Computed values

Within r2SCAN, a lanthanum–silicon defect pair (La_Hf–Si_Hf) in zircon-type hafnium silicate (charge -2, C1 symmetry, atom: the defect's Si, with 3 O as neighbours) is found to have an on-site IFC along the stiffest principal axis (rest of the lattice fixed) of 25.4 eV/Å², a middle eigenvalue of the on-site force-constant matrix with all other atoms held fixed of 16.8 eV/Å² and a smallest eigenvalue of the on-site force-constant matrix with all other atoms held fixed of 14.6 eV/Å².